First-principles data

PBE-D3 gives SiMeCl2(NMe2), 400 °C a TS energy on the oxide surface of 0.17 eV, a reaction energy on oxide of -0.54 eV, a log₁₀(selectivity for oxide) of -0.10 and a log10 of the exposure required to coat the hole, in Pa·s of 3.86.
linear response in LDA gives cubic Ni4MgLa (space group F-43m) a max. Stoner factor of 0.75.